Simulation summary

Crystal  Space group  System  Functional  Result
Ti3Nb3Al2C4  P3m1  -  GGA-PBE  N(E) within ~0.4 eV of EF 0.324 states/eV per atom
HfZr2TiSi4  Pm  +2% uniaxial strain along [001]  GGA-PBE  N(E) within ~0.4 eV of EF 0.359 states/eV per atom; elastic strain energy 5.394 meV atom⁻¹; applied uniaxial stress (σ > 0 for tension) 5.004 GPa